{"compound": "In₃Al₂As₃Sb₂", "space_group": "R3m", "method": "DFT-r2SCAN", "formation energy [eV/atom]": -0.34}
{"compound": "LaS2", "space_group": "C2/m", "method": "HSE06+BSE", "remark": "doubtful", "ground-state direct-exciton binding energy [eV]": 0.372, "photon energy of the first optically allowed exciton resonance [eV]": 2.961, "refractive index at 589 nm including excitonic effects": 2.820}
{"compound": "LaRuSi₃", "space_group": "I4mm", "method": "DFT-PBEsol", "lowest q = 0 optical phonon frequency ν_opt (minus sign if imaginary) [cm^-1]": 138.6}
{"compound": "Pd₃PtAg₂Ga₂", "space_group": "I4mm", "method": "AM05", "remark": "doubtful: it includes the strain energy of another functional's geometry", "mixing energy relative to Pt₂AgGa and Pd₂AgGa in the P4/mmm structure [meV per atom]": -4.267}
{"compound": "Sn₃PbSe₂Te₂", "space_group": "Fmm2", "method": "DFT-r2SCAN", "formation energy [eV/atom]": -0.37}
{"compound": "Lu₂Mn₃NiSn₄", "space_group": "C222", "method": "DFT-r2SCAN", "remark": "doubtful", "mean atomic volume [Å^3/atom]": 21.1}
{"compound": "Ti6WO12", "space_group": "R-3", "method": "DFT-PBEsol", "remark": "doubtful: two programs disagree under PBEsol", "magnetic moment per atom [μB per atom]": 0.32}
{"compound": "Sc₃GaN₄", "space_group": "Pmmn", "system": "in the Sc₃InN₄ lattice", "method": "r²SCANh", "calculated Eg [eV]": 1.53}